Simulation summary

With rev-vdW-DF2, we obtain for BiSb₂Te₃ (space group P-3m1) a cell volume per atom of 33.3 Å³ per atom.